First-principles data

According to r2SCAN on HSE06 geometries, Mg-site Ga next to O-site F in magnesia (MgO) (charge +1, spin 1/2, about C4v symmetry, nucleus: Mg with 6 O at 2.07 to 2.11 Å, 4.24 Å from the atom with the most spin, mean of 4 alike) (remark: this charge is never the stable one; the isotropic part lacks core polarization) has a ²⁵Mg isotropic hyperfine coupling constant of -4.83 MHz and a b(²⁵Mg) = (A∥ − a)/2 of -0.34 MHz.